Computed values

abstraction reaction ScCl₃ + GeH₃ → ScCl₂ + GeH₃Cl in the gas phase by CCSD(T)//ωB97X-D3(BJ) (remark: the same calculation in ωB97M-V missed its lab check on transition metals' reaction enthalpies) → reaction enthalpy ΔH_r (298 K) 109.2 kJ/mol
SiH(CH₃)₃ + CH₃CH₂OH → Si(CH₃)₃(OCH₂CH₃) + H₂ (gas-phase protonolysis) by ωB97M-V//ωB97X-D3(BJ) → reaction enthalpy ΔH_r (298 K) -99.3 kJ/mol, reaction Gibbs energy Δ_rG at 100 °C and 1 bar -83.7 kJ/mol, reaction Gibbs energy Δ_rG at 200 °C and 1 bar -79.2 kJ/mol, reaction Gibbs energy Δ_rG at 300 °C and 1 bar -74.8 kJ/mol, reaction Gibbs energy Δ_rG at 400 °C and 1 bar -70.6 kJ/mol
the gas-phase ligand exchange NbCl5 + Ga(CH3)3 → Nb(CH3)Cl4 + Ga(CH3)2Cl by CCSD(T)//ωB97X-D3(BJ) (remark: not checked against measurements) → reaction enthalpy ΔH_r (298 K) -29.7 kJ/mol
gas-phase protolysis NbH3Cp2 + HI → NbH3CpI + CpH by r2SCAN-D4//ωB97X-D3(BJ) (remark: the same calculation in ωB97M-V missed its lab check on transition metals' reaction enthalpies) → reaction enthalpy ΔH_r (298 K) 81.8 kJ/mol
protonolysis channel of the gas-phase GaF₃ + (CH₃)₂NNH₂ reaction leading to Ga(CH₃N(CH₃)NH)F₂ + HF by PBE0-D3(BJ)//ωB97X-D3(BJ) → reaction enthalpy ΔH_r (298 K) 22.3 kJ/mol
exchange reaction WH₂(O)F₂(g) + BH₃(g) → WH₃(O)F(g) + BH₂F(g) by CCSD(T)//ωB97X-D3(BJ) (remark: not checked against measurements) → reaction enthalpy ΔH_r (298 K) -62.3 kJ/mol
the gas-phase ligand exchange InF3 + SiCl4 → InClF2 + SiCl3F by CCSD(T)//ωB97X-D3(BJ) (remark: not checked against measurements) → reaction enthalpy ΔH_r (298 K) -116.9 kJ/mol
gas-phase GeH₄ activation by Rh(CH₂CHCH₂)(CO) through oxidative addition to yield RhH(CH₂CHCH₂)(GeH₃)(CO) by CCSD(T)//ωB97X-D3(BJ) (remark: the same calculation in ωB97M-V missed its lab check on transition metals' reaction enthalpies; the bond is only partly broken in the product) → reaction enthalpy ΔH_r (298 K) -132.3 kJ/mol
exchange reaction RuOF₄(g) + BCl₃(g) → RuOClF₃(g) + BCl₂F(g) by CCSD(T)//ωB97X-D3(BJ) (remark: not checked against measurements) → reaction enthalpy ΔH_r (298 K) -106.0 kJ/mol
the gas-phase abstraction MoCp2Cl2 + SiCl3 → MoCp2Cl + SiCl4 by r2SCAN-D4//ωB97X-D3(BJ) (remark: the same calculation in ωB97M-V missed its lab check on transition metals' reaction enthalpies) → reaction enthalpy ΔH_r (298 K) -152.7 kJ/mol
gas-phase ligand exchange Ru(acac)2(CO)2 + AlCl3 → Ru(acac)Cl(CO)2 + Al(acac)Cl2, acac: acetylacetonate by ωB97M-V//ωB97X-D3(BJ) (remark: not checked against measurements) → reaction enthalpy ΔH_r (298 K) -67.6 kJ/mol, reaction Gibbs energy Δ_rG at 100 °C and 1 bar -77.3 kJ/mol, reaction Gibbs energy Δ_rG at 200 °C and 1 bar -80.1 kJ/mol, reaction Gibbs energy Δ_rG at 300 °C and 1 bar -82.9 kJ/mol, reaction Gibbs energy Δ_rG at 400 °C and 1 bar -85.8 kJ/mol
protolytic ligand exchange V(N(CH₃)₂)4 + CH₃OH → V(N(CH₃)₂)3(CH₃O) + HN(CH₃)₂ in the gas phase by ωB97M-V//ωB97X-D3(BJ) (remark: this method missed its lab check on transition metals' reaction enthalpies) → reaction enthalpy ΔH_r (298 K) -39.1 kJ/mol, reaction Gibbs energy Δ_rG at 100 °C and 1 bar -49.9 kJ/mol, reaction Gibbs energy Δ_rG at 200 °C and 1 bar -52.4 kJ/mol, reaction Gibbs energy Δ_rG at 300 °C and 1 bar -54.9 kJ/mol, reaction Gibbs energy Δ_rG at 400 °C and 1 bar -57.2 kJ/mol
gas-phase reaction between CuI and SiCl₂ yielding the insertion product Cu(SiCl₂I) by r2SCAN-D4//ωB97X-D3(BJ) (remark: the same calculation in ωB97M-V missed its lab check on transition metals' reaction enthalpies) → reaction enthalpy ΔH_r (298 K) -150.5 kJ/mol
the gas-phase addition RuOF4 + H2S → Ru(OH)(SH)F4 by r2SCAN-D4//ωB97X-D3(BJ) (remark: not checked against measurements; spin-contaminated) → reaction enthalpy ΔH_r (298 K) -52.6 kJ/mol
abstraction reaction Pt(CH₃)₂(CO)₂ + CH₃ → Pt(CH₂)(CH₃)(CO)₂ + CH₄ in the gas phase by r2SCAN-D4//ωB97X-D3(BJ) (remark: the same calculation in ωB97M-V missed its lab check on transition metals' reaction enthalpies) → reaction enthalpy ΔH_r (298 K) -32.8 kJ/mol
Ir(CH₃O)F₅ + CH₃OH → Ir(CH₃O)₂F₄ + HF (gas-phase protonolysis) by PBE0-D3(BJ)//ωB97X-D3(BJ) (remark: the same calculation in ωB97M-V missed its lab check on transition metals' reaction enthalpies; strong spin-orbit coupling is left out) → reaction enthalpy ΔH_r (298 K) -54.5 kJ/mol
the gas-phase protolysis SiCl2(OCH3)2 + CH3OH → SiCl(OCH3)3 + HCl by PW6B95-D3(BJ)//ωB97X-D3(BJ) → reaction enthalpy ΔH_r (298 K) -20.5 kJ/mol
exchange reaction RuOF₄(g) + AlH(CH₃)₂(g) → RuH(O)F₃(g) + Al(CH₃)₂F(g) by ωB97M-V//ωB97X-D3(BJ) (remark: not checked against measurements; a species has a lower, rearranged form) → reaction enthalpy ΔH_r (298 K) -237.3 kJ/mol, reaction Gibbs energy Δ_rG at 100 °C and 1 bar -244.4 kJ/mol, reaction Gibbs energy Δ_rG at 200 °C and 1 bar -246.2 kJ/mol, reaction Gibbs energy Δ_rG at 300 °C and 1 bar -248.0 kJ/mol, reaction Gibbs energy Δ_rG at 400 °C and 1 bar -249.7 kJ/mol
gas-phase silylation Ni(tmeda)Cl2 + SiHCl3 → Ni(SiCl3)(tmeda)Cl + HCl, tmeda: tetramethylethylenediamine by ωB97M-V//ωB97X-D3(BJ) (remark: not checked against measurements; a ground state's spin is unsure) → reaction enthalpy ΔH_r (298 K) 91.0 kJ/mol, reaction Gibbs energy Δ_rG at 100 °C and 1 bar 101.2 kJ/mol, reaction Gibbs energy Δ_rG at 200 °C and 1 bar 104.9 kJ/mol, reaction Gibbs energy Δ_rG at 300 °C and 1 bar 108.6 kJ/mol, reaction Gibbs energy Δ_rG at 400 °C and 1 bar 112.4 kJ/mol
gas-phase oxidative addition MoHCp(CO)2 + SiH2Cl2 → MoH2(SiHCl2)Cp(CO)2 by PBE0-D3(BJ)//ωB97X-D3(BJ) (remark: the same calculation in ωB97M-V missed its lab check on transition metals' reaction enthalpies; the bond is only partly broken in the product) → reaction enthalpy ΔH_r (298 K) -177.4 kJ/mol
the gas-phase oxidative addition MoHCp(CO)2 + Si2H6 → MoH(SiH3)2Cp(CO)2 by ωB97M-V//ωB97X-D3(BJ) (remark: this method missed its lab check on transition metals' reaction enthalpies) → reaction enthalpy ΔH_r (298 K) -170.5 kJ/mol, reaction Gibbs energy Δ_rG at 100 °C and 1 bar -104.4 kJ/mol, reaction Gibbs energy Δ_rG at 200 °C and 1 bar -86.3 kJ/mol, reaction Gibbs energy Δ_rG at 300 °C and 1 bar -68.4 kJ/mol, reaction Gibbs energy Δ_rG at 400 °C and 1 bar -50.5 kJ/mol
gas-phase protolysis Nb(N(CH3)2)5 + CH3CH(CH3)OH → Nb(CH3CH(CH3)O)(N(CH3)2)4 + HN(CH3)2 by ωB97M-V//ωB97X-D3(BJ) (remark: this method missed its lab check on transition metals' reaction enthalpies) → reaction enthalpy ΔH_r (298 K) -62.2 kJ/mol, reaction Gibbs energy Δ_rG at 100 °C and 1 bar -63.3 kJ/mol, reaction Gibbs energy Δ_rG at 200 °C and 1 bar -62.3 kJ/mol, reaction Gibbs energy Δ_rG at 300 °C and 1 bar -61.0 kJ/mol, reaction Gibbs energy Δ_rG at 400 °C and 1 bar -59.5 kJ/mol
gas-phase ligand exchange Ir(Me-amd)(CO)2 + SiH3N(CH3)2 → Ir(N(CH3)2)(CO)2 + SiH3N(C(CH3)(NCH3))(CH3), Me-amd: N,N'-dimethylacetamidinate by PBE0-D3(BJ)//ωB97X-D3(BJ) (remark: not checked against measurements) → reaction enthalpy ΔH_r (298 K) 100.4 kJ/mol
exchange reaction WH₃(O)F(g) + BH₃(g) → WH₄(O)(g) + BH₂F(g) by CCSD(T)//ωB97X-D3(BJ) (remark: not checked against measurements) → reaction enthalpy ΔH_r (298 K) 49.3 kJ/mol